DFT results

According to harmonic transition-state theory on rev-vdW-DF2, scission of surface-bound CCHCHCHCCHCHC into surface-bound CHCHCHC and CCHCHC on Rh(111) predosed with N to 4.0 atoms/nm² (cell cross-section 1.01 nm^2) (remark: this method missed its lab check on clean surfaces' barriers; the layer rearranges into a higher form than its reference, and a lower one may exist) has a log10 of the forward rate constant in s⁻¹ (200 °C) of -1.0, a log10 of the forward rate constant in s⁻¹ (300 °C) of 1.6, a log10 of the forward rate constant in s⁻¹ (400 °C) of 3.4 and a log10 of the backward rate constant in s⁻¹ (300 °C, per site at unit coverages) of 4.5.